{"compound": "PdAu2Cu intermetallic", "space_group": "#156", "system": "at 8 GPa", "method": "DFT (PBEsol)", "volume [Å³ per atom]": 14.6}